NaPdNi<sub>2</sub>Sb<sub>2</sub> [Cmmm, #65]
functional: DFT (PBE)
E<sub>form</sub>: -0.18 eV/atom